Computed values

trigonal Bi₂Sr₆Zn (space group P31m)
functional: LDA
density of states within about 0.4 eV of the Fermi level: 0.786 states/eV per atom

monoclinic PtS₂Se₂Sn (space group C2/m), 2D form, layer number N = 1
functional: rev-vdW-DF2
remark: doubtful
electron affinity: 4.92 eV